HISS run on zinc-blende GaP (space group F-43m), Ga on P's site, net spin 3 μB at charge +1 and 2 μB at charge 0 (remark: the spin is unsure; such barriers missed their lab check, and real ones can be far lower) finished: non-radiative electron-capture barrier by Marcus theory, starting from charge state +1 = 1.91 eV, classical hole-capture energy barrier from the crossing of the configuration-coordinate curves, initial charge 0 = 0.10 eV, Marcus barrier for valence-band hole capture by the 0 charge state = 0.06 eV
ωB97M-V/C-PCM//B3LYP-D4 run on reaction of the F⁻ anion with the silicon nitride model compound SiF3-N(SiH3)2 to break the Si–N bond under aqueous conditions, 6 further explicit waters, etchant at 1 mol/L, an alternative to the lowest path found, associative path (remark: this method missed its lab check; rough, as a constrained structure stands in for a saddle; ωB97M-V's Si-N barriers are far below those from measured etch rates) finished: overall free-energy barrier ΔG‡ (25 °C, largest climb from the reactants or any earlier minimum) = 51.2 kJ/mol
ωB97X-D3(BJ) run on the gas-phase oxidative addition PtCl2(CO) + Cl2 → PtCl4(CO) finished: Hirshfeld partial charge on Pt in the reaction product = 0.54 e
DD-PBE0 on r²SCAN geometries run on added silver atom in amorphous SiO2 of normal density made by bond switching, charge -1, Fermi level at mid-gap, mean over cells' lowest sites (remark: not checked against measurements; the glass is a bond-switching model) finished: solution energy relative to a free Ag atom = 2.80 eV
PBEsol ΔSCF on r²SCAN+rVV10 geometries run on hydroxylated monoclinic HfO2(-111) surface (2.3 terminal OH/nm², 2.3 bridging OH/nm²), surface Hf atom (bonded to 6 O, and to O of the adsorbate; 1.6 Å below the adsorbate-free surface's top heavy atom; one of 2 alike) beside the adsorbed product of the step O-H* + VO(OiPr)3 → O-VO(OiPr)2* + iPrOH, coverage 0.76 per nm² (remark: its lab check passed, but had no case like this; its calibration, in a metal, may not carry over; the product may have lower forms; less sure for a transition metal in a compound) finished: Hf 4f7/2 BE (vs. E_vac of the adsorbate-free surface, one-point calibration to experiment) = 21.10 eV
harmonic transition-state theory on RPBE//rev-vdW-DF2 run on the reaction HCOOH* → HCOO* + H* on Ir(111) precovered with 3.9 CO per nm², 1.03 nm² cell (remark: any barrier to entering the layer is left out) finished: log10(sr) at 300 °C, with sr the reactive sticking coefficient without blocking by the layer = -9.5
PBEsol run on polar orthorhombic (Pca21) Hf0.5Zr0.5O2 with Y on 12.5% of the cation sites and compensating vacancies on 3.12% of the O sites, (001) film at -2% biaxial strain, one quasi-random Hf14Zr14Y4O62 cell, uniform polarization reversal with oxygen crossing the cation planes, through Pbcm (remark: the same calculation in r2SCAN+rVV10 missed its lab check; real films switch at far lower fields) finished: forward intrinsic coercive field (maximum-slope estimate from the switching path) = 22.5 MV/cm, Ec,int from the path's maximum slope, backward direction = 26.7 MV/cm
ωB97X-D3(BJ) run on reactant complex of the gas-phase reaction Hf(CH3O)3Cp + SiH(OSiH3)3 → Hf(Si(OSiH3)3)(CH3O)3 + CpH, singlet; second reactant: a molecular model of a hydride; surface modeled: silica finished: r_H–C (bond formed during the reaction) = 3.23 Å, H-C MBO (bond formed on reaction) = 0.00
r²SCAN-D4/SMD//B3LYP-D4 run on the aqueous oxidation of the Ge-Ge bond of GeH3-GeH3 (a cluster model of germanium) by H2O2 with HCl, 3 further explicit waters, etchant at 1 mol/L, its parts already together, one-step oxidation (remark: this method missed its lab check) finished: complexation free energy at 25 °C (reactant complex minus separated reactants) = 26.2 kJ/mol, activation Gibbs energy ΔG‡ with respect to separated reactants, 2 Ge–O bonds forming as Ge–Ge and O–O bonds break, with H transfer, 25 °C = 99.0 kJ/mol, Gibbs free energy of the product complex relative to the separated reactants at 25 °C = -333.8 kJ/mol
ωB97M-V//ωB97X-D3(BJ) run on gas-phase oxidative addition TaHCp2 + NH3 → TaH2(NH2)Cp2 (remark: this method missed its lab check on activation energies; strong spin-orbit coupling is left out) finished: 298 K activation enthalpy for the singlet channel measured from the separated-reactant asymptote = 34.0 kJ/mol
r²SCAN+rVV10 run on Ge(100)-(2×1):H with one H per dimer atom, etch step (*Ge)GeF3 → *GeF + GeF2(g) (GeF2 leaving; once the site has reacted with 2 HF), 1.28 nm² cell (remark: this method missed its lab check on barriers) finished: activation energy barrier = 1.03 eV, largest forward energy span between any two states of the reaction profile, including desorption = 1.23 eV
rev-vdW-DF2 run on Hf(HCl)CpNCl2 adsorbed on Hf/N-terminated HfN(100) (remark: an adsorbate's ring lies on the surface, and has nearly left its metal; some starts fell apart, so it may be short-lived) finished: length of the Hf–C bond in the adsorbed state = 2.53 Å, length of the Hf–H bond in the adsorbed state = 2.12 Å, length of the C–H bond in the adsorbed state = 1.15 Å, longest Hf–Cl bond in the adsorbed species = 2.88 Å, length of the Cl–H bond in the adsorbed state = 1.32 Å, length of the Hf–N bond in the adsorbed state = 1.89 Å
HSE06 ΔSCF on r²SCAN+rVV10 geometries run on bare (010) face of beta-Ga2O3, Zr atom (in Cl3Zr; bonded to 3 Cl, and to 3 O of the surface) of reacted ZrCl4 (split into Cl3Zr (on Ga and O) and Cl (on Ga)), coverage 0.73 per nm² (remark: not checked against measurements; the surface is metastable, as it has a lower form; other products may be lower; less sure for a transition metal in a compound) finished: Zr 3d5/2 chemical shift referenced to the zirconium atom bonded to 4 Cl in the free ZrCl4 molecule = -1.84 eV
r2SCAN run on amorphous In-Ga-Zn oxide (In:Ga:Zn = 2:1:2), In atom (bonded to 5 O; to 6 O without the defect; 2.66 Å from the defect) at an O vacancy (charge 0; the missing O was bonded to 2 In, 1 Ga and 1 Zn; nearest metals Zn at 1.5 Å, Ga at 1.6 Å, In at 2.7 Å, In at 2.7 Å and Zn at 3.2 Å) (remark: such values missed their lab check, which had only other elements; a learned potential made the glass) finished: ¹¹⁵In NQCC (C_Q) = -330 MHz, ηQ = 0.41
PBE0-D3(BJ)//ωB97X-D3(BJ) run on gaseous MoCp(CO)3, name: tricarbonyl(cyclopentadienyl)molybdenum finished: adiabatic EA = 2.50 eV
r²SCAN + T-matrix and Boltzmann transport run on c-boron monoarsenide, interstitial Fe (Fe_i), charge +1, 3 unpaired electrons, no free-carrier scattering, 1e20 defects/cm³ (remark: this method missed its lab check on dopants that give free carriers; leaves out scattering by the defect's spin or reorientation; rough, as its electronic state depends on the k-points) finished: lattice thermal conductivity at 300 K with defect scattering from force-constant changes only (defect mass neglected) = 164 W m-1 K-1